Simulation summary

Within HSE06+D3, PtHf2S6 (#164) (-2% uniaxial strain along [11-20]) is found to have a mean transverse strain of 0.466 %.